When Au3 Ge4 Sn1 Sr2 (P-4m2) is calculated with r²SCAN, the small-sphere absorption in water over the 400–700 nm range is 17 μm²/μm³ and the small-sphere absorption in water over the 700–1350 nm range is 5.8 μm²/μm³.